Calculated properties

We ran GW (G0W0@PBE) on tetragonal LiBGeO4 (I-4) (under biaxial strain of +1% in the (110) plane) and found that its computed Eg (direct) is 7.760 eV.